DFT results

vdW-DF2 run on trigonal Al2NP (P3m1), under biaxial strain of -0.5% in the (0001) plane finished: atomic volume = 15.8 A^3/atom